Calculated properties

crystal & space group & case & functional & lowest optical phonon at the zone centre (negative if imaginary) [cm⁻¹] \\
\hline
Be4FePb & F-43m & - & GGA-PBEsol & 158.1 \\
β-Mn2V2O7 & C2/m & - & HSE & 95.65 \\
WS$_2$ & - & two-dimensional structure, under an in-plane biaxial strain of -1% & Stillinger-Weber (force field) & 277.4 \\
TiIrRhCd & F-43m & - & GGA-PBEsol & 162.9 \\
Fe$_2$Pt$_3$Pd$_7$ & C2/m & - & EAM (force field) & 73.76 \\
Sr$_6$SnO$_8$ & Fm$\bar{3}$m & - & rigid-ion Morse (force field) & 77.52 \\
CsClF$_6$ & R$\bar{3}$m & - & SevenNet-0 (machine-learned potential) & 13.75 \\
InAl4N2As3 & I-4m2 & - & HSE & 49.90 \\